Compound  Space group  System  Theory  Remark  Result
gas-phase reaction MoF5(OtBu) → MoF5 + OtBu  -  -  CCSD(T)//PBE0-D3(BJ)  not checked against measurements  bond dissociation enthalpy, ΔH_298 292.4 kJ/mol
Ru(0001) (clean surface)  -  reaction [C2H3O2]* + RuCp2 → C5H5* + [C2H3O2]Ru(C5H5)* (RuCp2 = bis(cyclopentadienyl)ruthenium) at a full inhibitor layer of acetic acid (bound by AcOH → C2H3O2* + ½ H2; 7.6 per nm²), 10 Pa gas pressure, 1.57 nm² cell  transition-state theory on optB88-vdW//r2SCAN+rVV10  not checked against measurements; from a constrained structure, not a true saddle; with estimated vibrations  Arrhenius activation energy of the reaction from the adsorbed state at 250 °C 6.05 eV; log10 k_fwd (k_fwd in s⁻¹, adsorbed reactant) at 250 °C -46.2; base-10 logarithm of the reactive sticking coefficient, 250 °C -59.1
wet-etch step in which aqueous OH⁻ breaks the Si-Ge bond of the SiGe cluster model SiH(GeH3)F-GeH3  -  3 additional explicit water molecules, 1 M etchant, associative mechanism  PBE0-D3(BJ)/SMD//B3LYP-D4  this method missed its lab check; in ωB97M-V/SMD it lies below a neighboring minimum, so is no barrier from that side  free energy of TS1 with respect to the isolated reactants at 25 °C (Si–O formation with 2 H transfers) 34.5 kJ/mol
gaseous WF6  -  -  PBE0-D3(BJ)  -  molecular dipole moment 0.00 D; HOMO energy level -12.77 eV; calculated HOMO-LUMO energy gap 8.29 eV; ZPVE 38.1 kJ/mol; S°_298 353 J/(mol K); strongest infrared absorption peak, harmonic wavenumber 716 1/cm
clean Si(100)-p(2×2) with buckled dimers  -  Cl atom (bonded to Si of the surface; one of 2 alike) of reacted SOCl2 (split into OS (on Si) and 2 × Cl (on Si)), at a coverage of 0.85/nm²  r2SCAN ΔSCF on r2SCAN+rVV10 geometries  its lab check passed, but had no case like this; other products may be lower  Cl 2p3/2 XPS binding energy referred to the vacuum level of the surface before adsorption and calibrated to a single measured peak 203.94 eV
amorphous multicomponent oxide with In, Ga and Zn cations in a mole ratio of 2:1:3  -  O atom (bonded to 3 In and 1 Zn; to 2 In, 1 Ga and 1 Zn without the defect; 3.37 Å from the defect) at interstitial H (charge +1; as a hydroxyl; nearest metals Zn at 2.4 Å, Zn at 2.4 Å, In at 2.7 Å, In at 2.8 Å and In at 2.8 Å)  r²SCAN  not checked against measurements; a learned potential made the glass; without the cell's charged background, about 0.2 eV higher per unit of positive charge; with the core hole its sign may differ  initial-state oxygen 1s core-electron binding energy minus its mean value in the film without defects -0.02 eV; initial-state chemical shift of the O 1s XPS binding energy from the same atom's defect-free value 0.24 eV
gaseous HfCpCl2  -  name: dichloro(cyclopentadienyl)hafnium  B2GP-PLYP-D3(BJ)//ωB97X-D3(BJ)  not checked against measurements  vertical IE 6.79 eV; adiabatic ionisation potential (AIP) 6.71 eV; vertical electron affinity EA_v 0.67 eV
reaction Ti(CH3)2Cp2(g) + 7 AlH3(N(CH3)3)(g) → Al3Ti(s) + 2 AlCp(g) + 2 AlH2(CH3)(g) + 7 N(CH3)3(g) + 17/2 H2(g)  -  -  rev-vdW-DF2  this method missed its lab check, putting depositions too far uphill  ZPE-uncorrected reaction energy (electronic energies only) 3.68 eV; Gibbs reaction energy at 200 °C, all gases at 1 bar each -4.22 eV; Gibbs reaction energy at 300 °C, all gases at 1 bar each -5.72 eV; Gibbs reaction energy at 400 °C, all gases at 1 bar each -7.23 eV
the reaction CHNH2* → CNH2* + H* on Al-terminated θ-CuAl2(001)  -  -  RPBE//rev-vdW-DF2  not checked against measurements  ΔE_rxn (species adsorbed separately) 1.26 eV
gaseous Hf(CH2SiH2CH2SiH2I)I3  -  -  ωB97X-D3(BJ)  -  electric dipole moment 5.36 D
Cu(111) (clean surface)  -  reaction C6H13S* + H2O → HexSH + OH* at a full inhibitor layer of hexanethiol (bound by HexSH → C6H13S* + ½ H2; 6.1 per nm²), 10 Pa gas pressure, 1.48 nm² cell  transition-state theory on r2SCAN+rVV10  this method missed its lab check on layers' densities and losses; a higher saddle may lie on the way  log10(k_−1/s⁻¹) for the reverse step at 250 °C 12.8; base-10 logarithm of the reactive sticking coefficient, 250 °C -15.3
W(110) (clean surface)  -  reaction Mo(PhEt)2 → C16H19Mo* + H* (by C-H scission; Mo(PhEt)2 = bis(ethylbenzene)molybdenum) at a full inhibitor layer of (dimethylamino)trimethylsilane (bound by SiMe3(NMe2) → SiC5H14N* + ½ H2; 2.0 per nm²), less one molecule per cell,, 1.48 nm² periodic slab model  rev-vdW-DF2//r2SCAN+rVV10  not checked against measurements; a structure isn't fully relaxed  transition-state energy relative to the separated reactants -1.91 eV; shift of the transition-state energy by the inhibitor, inhibited less uninhibited surface, each at its best site 1.34 eV; E(adsorbed products) − E(separated reactants) -2.86 eV
a free-standing (100) film of 6 cation layers cut from body-centred tetragonal (P42/mnm) GaN  -  indexed on a 5.5 × 5.5 × 3.2 Å cell, 2×1 cell, with 2 HF taken up on each face per 35 Å² cell  r2SCAN+rVV10  not checked against measurements  effective coordination number (ECN) in cation layer 1 from the surface, top and bottom averaged 3.9; effective coordination number (ECN) in cation layer 2 from the surface, top and bottom averaged 4.0; effective coordination number (ECN) in cation layer 3 from the surface, top and bottom averaged 4.0
neutral Ca atom interacting with a neutral Sn atom in vacuum  -  state: lowest found, energy reference: free atoms  scalar-relativistic LDA  not checked against measurements  interaction energy ΔE_int at 0.25 Å 10293.9 eV; interaction energy ΔE_int at 0.3 Å 6771.2 eV; interaction energy ΔE_int at 0.35 Å 4562.4 eV; interaction energy ΔE_int at 0.4 Å 3201.0 eV; interaction energy ΔE_int at 0.45 Å 2320.8 eV; interaction energy ΔE_int at 0.5 Å 1732.8 eV
amorphous multicomponent oxide with In, Ga and Zn cations in a mole ratio of 4:2:3  -  O atom (bonded to 1 In and 3 Zn; 3.26 Å from the defect) at interstitial H (charge +1; as a hydroxyl; nearest metals Zn at 2.5 Å, Zn at 2.5 Å, In at 2.5 Å, Ga at 2.8 Å and Ga at 2.8 Å)  HSE06 on r2SCAN geometries  such values missed their lab check; a learned potential made the glass  ¹⁷O quadrupolar coupling constant C_Q -3.54 MHz
4H-SiC  P63mc  Sc on C's site, 4H polytype, hexagonal (h) C site, charge +1, Sc relaxed off the site, like an interstitial beside a vacancy, no free-carrier scattering, 1e20 defects/cm³  PBEsol (partly with r2SCAN force constants) + T-matrix and Boltzmann transport  the same calculation in r2SCAN missed its lab check on dopants that give free carriers; the defect's scattering is probably a little low; from a small supercell, whose images affect the defect strongly  average rate of phonon scattering by defects at 2 THz 0.55 ns⁻¹; average rate of phonon scattering by defects at 3 THz 3.4 ns⁻¹; average rate of phonon scattering by defects at 4 THz 15 ns⁻¹; average rate of phonon scattering by defects at 6 THz 210 ns⁻¹; average rate of phonon scattering by defects at 8 THz 220 ns⁻¹; average rate of phonon scattering by defects at 12 THz 220 ns⁻¹
alpha-Al2O3  R-3c  vanadium (V, which isn't a vacancy) on Al's site  r²SCAN  -  number of unpaired spins in charge state +2 0.0; number of unpaired spins in charge state +1 1; number of unpaired spins in charge state 0 2; number of unpaired spins in charge state -1 3; on-site magnetic moment of V in the +1 charge state, integrated over the PAW sphere 0.97 μB; on-site magnetic moment of V in the 0 charge state, integrated over the PAW sphere 1.83 μB
gas-phase reaction ZnMe(StBu) → ZnMe(SH) + Me2C=CH2  -  -  r2SCAN-D4//PBE0-D3(BJ)  not checked against measurements  molar enthalpy of reaction, Δ_rH_m, at 298 K 64.3 kJ/mol
perovskite-type SrHfO3  -  epitaxial (001) film, -3% in-plane biaxial strain, I4/mcm symmetry, axes a_pc ≤ b_pc  PBEsol on r2SCAN+rVV10 geometries  this method missed its lab check  electronic contribution to the permittivity along a 4.43; bb component of the electronic dielectric tensor 4.43; high-frequency dielectric constant along c 4.56
dissociation of H from adsorbed SiHOC(CF3)(CHC(CF3)(O)), leaving SiOC(CF3)(CHC(CF3)(O))* with H* also adsorbed, at Ir(111)  -  -  RPBE//rev-vdW-DF2  not checked against measurements  ΔE_rxn (species adsorbed separately) -0.11 eV
tetragonal BaPd2Sb2 (barium palladium antimonide)  P4/nmm, No. 129  r2SCAN-relaxed structure  PBEsol  -  ⟨v_F⟩ 5.56 ×10⁵ m/s
bare NiSi(010), in the setting Pnma, whose b is the shortest axis  -  surface Ni atom (bonded to 4 Si, and to Cl of the adsorbate; 0.3 Å above the adsorbate-free surface's top heavy atom; one of 2 alike) beside reacted SnCl4 (split into Cl2Sn (on Ni and Si) and 2 × Cl (on Si)), coverage 0.89 per nm²  r2SCAN ΔSCF on r2SCAN+rVV10 geometries  its lab check passed, but had no case like this; the thin slab distorts; the surface is metastable, as it has a lower form; other products may be lower  Ni 2p3/2 chemical shift referenced to the substrate's own Ni 2p3/2 line -0.91 eV; initial-state component of the Ni 2p3/2 binding energy shift with respect to the substrate line -0.88 eV; final-state contribution to the Ni 2p3/2 core-level shift relative to the substrate peak -0.03 eV
non-crystalline HfO2 carrying 6.7 OH per nm² of surface  -  surface Hf atom (bonded to 6 O; 3.3 Å below the surface's top heavy atom; one of 4 alike)  r2SCAN ΔSCF on r2SCAN+rVV10 geometries  its lab check passed, but had no case like this; one small patch, and a learned potential made the glass; less sure for a transition metal in a compound  Hf 4f7/2 chemical shift referenced to the substrate's own Hf 4f7/2 line 0.26 eV; initial-state component of the Hf 4f7/2 binding energy shift with respect to the substrate line 0.13 eV; final-state contribution to the Hf 4f7/2 core-level shift relative to the substrate peak 0.13 eV
pristine TiN(100)  -  reaction [C4H9S]* + Mo(PhEt)2 → [C4H9S]Mo(PhEt)* + PhEt (Mo(PhEt)2 = bis(ethylbenzene)molybdenum) at a full inhibitor layer of butanethiol (bound by BuSH → C4H9S* + ½ H2; 5.6 per nm²), less one molecule per cell,, 10 Pa gas pressure, 1.78 nm² cell  transition-state theory on optB88-vdW//r2SCAN+rVV10  not checked against measurements; from a constrained structure, not a true saddle; its electronic state is in doubt; the reference layer relaxed to a lower form; with estimated vibrations  Arrhenius activation energy of the reaction from the adsorbed state at 250 °C 3.46 eV; log10 k_fwd (k_fwd in s⁻¹, adsorbed reactant) at 250 °C -20.6
gaseous Ga(MeCp)Me2  -  name: dimethyl(methylcyclopentadienyl)gallium  ωB97M-V//ωB97X-D3(BJ)  -  C(2p) character of the hole left by vertical ionisation 88 %; H(1s) character of the hole left by vertical ionisation 5 %; √⟨r²⟩ of the orbital emptied upon vertical ionization 2.0 angstrom
atomic oxygen occupying a subsurface interstice of aluminum/nickel-terminated NiAl(110)  -  O adlayer at 10.0 at./nm² (7 at./cell), most weakly held atom buried at its energetically preferred site 2.15–4.3 Å down, rest of the layer still on the surface  r2SCAN+rVV10 on rescaled rev-vdW-DF2 geometries  the same calculation in rev-vdW-DF2 missed its lab check on pure metals  energy referenced to oxygen adsorbed on the surface 1.90 eV
SH incorporated substitutionally on the selenium sublattice of a free-standing InSe monolayer  -  -  rev-vdW-DF2  depends on the cell's size; not checked against measurements  formation energy when neutral (from α-S, H2 gas and solid Se) 1.41 eV
regular As-As bond with added H near the interface of Al2O3 on As-terminated In0.5Ga0.5As(001)  -  1.2 Å deep in In0.5Ga0.5As, interface 1, top As-terminated In0.5Ga0.5As(001)/Al2O3 interface  HISS  one site in one model; includes a wider rearrangement of the stack; not checked against measurements  passivation reaction energy relative to H2 molecules, with the Fermi level at In0.5Ga0.5As midgap (negative if exothermic) -0.50 eV
gas-phase reaction SiH3(NMe2) → SiH3 + NMe2  -  -  r2SCAN-D4//PBE0-D3(BJ)  not checked against measurements  bond dissociation enthalpy, ΔH_298 338.4 kJ/mol
the reaction Mo(CO)4* → Mo(CO)3* + CO* on Mo(110)  -  -  r2SCAN+rVV10//rev-vdW-DF2  this method puts whole depositions too far uphill  ΔE_rxn (species adsorbed separately) -0.34 eV
neutral As atom interacting with a neutral La atom in vacuum  -  lowest-energy electronic solution found, head-on encounter, energy as E_CM  scalar-relativistic r2SCAN  not checked against measurements; r2SCAN's free La atom has a configuration that isn't the lowest in CCSD(T)  distance of closest approach r_0 at E = 1 eV 1.941 angstrom; distance of closest approach r_0 at E = 3 eV 1.870 angstrom; distance of closest approach r_0 at E = 10 eV 1.710 angstrom; distance of closest approach r_0 at E = 30 eV 1.485 angstrom; distance of closest approach r_0 at E = 100 eV 1.191 angstrom
cubic carbon  Fd-3m, No. 227  carbon interstitial (C_i), charge -2, atom: C with 4 C at 1.33 to 1.60 Å, part of the defect  HSE06 ΔSCF on r2SCAN geometries  such values missed their lab check  C 1s core-level shift relative to the perfect crystal -4.16 eV